{"formula": "MnNi9Pt2", "sg": "P-3m1, trigonal", "xc": "AM05", "remark": "doubtful: it includes the strain energy of another functional's geometry", "excess enthalpy over a mechanical mixture of Pm-3m MnNi3 and Pm-3m PtNi3 [meV per atom]": 6.104}